Simulation summary

| formula | space group | system | method | remark | ¹⁷O principal hyperfine coupling constant (smallest in magnitude) [MHz] | ¹⁷O A-tensor eigenvalue of intermediate magnitude [MHz] | largest-magnitude principal value of the ¹⁷O hyperfine tensor [MHz] | core-polarisation term of the isotropic ¹⁷O HFCC [MHz] |
|---|---|---|---|---|---|---|---|---|
| monoclinic HfO2 | P21/c | Ti on Hf's site next to interstitial O, charge +1, spin 1/2, about C1 symmetry, nucleus: O with 1 O at 1.36 Å, 1 Ti at 2.10 Å and 2 Hf at 2.35 to 2.37 Å, 1.36 Å from the atom with the most spin | hybrid DFT (HSE06) | - | 12.4 | 18.8 | -102 | 30.4 |
| HZO (HfZrO₄) | #7 | W incorporated on the Hf sublattice (W_Hf), polar orthorhombic phase, Hf and Zr in alternate (001) planes, charge -1, spin 3/2, about C1 symmetry, nucleus: O with 2 Zr at 2.01 to 2.14 Å and 1 W at 2.06 Å, 2.06 Å from the atom with the most spin | hybrid DFT (HSE06) | - | 2.51 | -3.28 | -3.87 | 1.19 |
| cubic yttrium oxide | - | pair made of Zr incorporated on the Y sublattice and Ca incorporated on the Y sublattice (Zr_Y–Ca_Y), charge -1, spin 1/2, on the Y site with 6 O at a mean 2.28 Å and the Y site with 6 O at a mean 2.28 Å, about C1 symmetry, nucleus: O with 1 Zr at 2.15 Å and 3 Y at 2.25 to 2.32 Å, 2.15 Å from the atom with the most spin | hybrid DFT (HSE06) | - | -6.03 | -6.43 | -19.8 | 2.53 |
| quartz (silica) | #154 | pair made of Mg incorporated on the Si sublattice and Mg incorporated on the Si sublattice (Mg_Si–Mg_Si), charge -1, spin 1/2, about C1 symmetry, nucleus: O with 1 O at 1.32 Å and 1 Mg at 2.25 Å, part of the defect and with the most spin | hybrid DFT (HSE06) | - | 67.0 | 68.3 | -290 | 99.4 |
| monoclinic ZrO2 | P21/c | Ti on Zr's site, charge -1, spin 1/2, about C1 symmetry, nucleus: O with 3 Zr at 2.13 to 2.23 Å and 1 Ti at 2.18 Å, 2.18 Å from the atom with the most spin | hybrid DFT (HSE06) | - | -2.53 | 3.24 | 4.12 | 0.39 |
| MgO | Fm-3m | Ga on Mg's site next to a vacancy of Mg, charge +1, spin 1, about C2v symmetry, nucleus: O with 5 Mg at 2.14 to 2.23 Å, with the most spin, mean of 2 alike | hybrid DFT (HSE06) | - | 36.1 | 36.1 | -141 | 49.6 |
| α-alumina | - | Se incorporated on the O sublattice (Se_O), charge +1, spin 1/2, about C2 symmetry, nucleus: O with 4 Al at 1.83 to 1.98 Å, 2.92 Å from the atom with the most spin, mean of 2 alike | hybrid DFT (HSE06) | this charge is never the stable one | -1.28 | -1.31 | -7.85 | 1.57 |
| tetragonal strontium titanate | #140 | Ag incorporated on the Ti sublattice (Ag_Ti), charge -2, spin 1/2, about Ci symmetry, nucleus: O with 2 Ti at 1.88 to 2.01 Å and 2 Sr at 2.57 to 2.65 Å, 5.9 Å from the atom with the most spin, mean of 2 alike | hybrid DFT (HSE06) | some of the distortion may be the host's own | -1.76 | -1.82 | -3.68 | 0.43 |
| beta-gallium oxide | - | pair made of Zr incorporated on the Ga sublattice and Fe incorporated on the Ga sublattice (Zr_Ga–Fe_Ga), charge +1, spin 5/2, on the Ga site with 6 O at a mean 2.00 Å and the Ga site with 6 O at a mean 2.00 Å, about C1 symmetry, nucleus: O with 3 Ga at 1.87 to 2.10 Å and 1 Fe at 2.05 Å, 2.05 Å from the atom with the most spin | hybrid DFT (HSE06) | - | -6.91 | -7.14 | -15.8 | 2.35 |
| hexagonal lanthanum oxide | - | pair made of Zr incorporated on the La sublattice and N incorporated on the O sublattice (Zr_La–N_O), charge +3, spin 1/2, on the O site with 4 La at a mean 2.39 Å, about C1 symmetry, nucleus: O with 1 Zr at 2.17 Å and 3 La at 2.38 to 2.47 Å, 2.81 Å from the atom with the most spin | hybrid DFT (HSE06) | - | -3.25 | -3.41 | -14.0 | 2.81 |
| bixbyite indium oxide | #206 | pair made of Zn incorporated on the In sublattice and Al incorporated on the In sublattice (Zn_In–Al_In), charge 0, spin 1/2, on the In site with 6 O at a mean 2.18 Å and the In site with 6 O at a mean 2.19 Å, about C1 symmetry, nucleus: O with 1 Al at 1.99 Å and 2 In at 2.24 to 2.35 Å, with the most spin | hybrid DFT (HSE06) | a lower, rearranged state exists | 71.3 | 72.3 | -291 | 105 |
| hafnium silicate (HfSiO₄) | #141 | Co incorporated on the Hf sublattice (Co_Hf), charge 0, spin 5/2, about Cs symmetry, nucleus: O with 1 Si at 1.63 Å, 1 Co at 1.98 Å and 1 Hf at 2.23 Å, 1.98 Å from the atom with the most spin | hybrid DFT (HSE06) | - | -11.1 | -15.2 | -20.1 | 2.83 |
| InGaZnO4 | P2/m | Li on Zn's site next to Zn on Ga's site, Ga and Zn ordered in rows, charge +1, spin 3/2, about C1 symmetry, nucleus: O with 1 Ga at 1.92 Å, 1 Li at 2.00 Å and 1 Zn at 2.05 Å, 3.34 Å from the atom with the most spin | hybrid DFT (HSE06) | - | 24.6 | 25.1 | -100 | 35.8 |
| zinc oxide (ZnO) | - | pair made of In incorporated on the Zn sublattice and Cu incorporated on the Zn sublattice (In_Zn–Cu_Zn), charge +1, spin 1/2, about C1 symmetry, nucleus: O with 1 Cu at 1.91 Å and 3 Zn at 1.95 to 2.01 Å, 1.91 Å from the atom with the most spin | hybrid DFT (HSE06) | - | -6.56 | -7.13 | -39.2 | 8.36 |
| alpha-quartz germanium dioxide | #152 | pair made of Y incorporated on the Ge sublattice and Al incorporated on the Ge sublattice (Y_Ge–Al_Ge), charge -1, spin 1/2, about C1 symmetry, nucleus: O with 1 Al at 1.81 Å and 1 Y at 2.22 Å, with the most spin | hybrid DFT (HSE06) | - | 90.2 | 91.4 | -297 | 108 |